Calculated properties

With GGA-PBEsol, we obtain for AlCa₂Li in P4/mmm a volume of 27 Å³ per atom.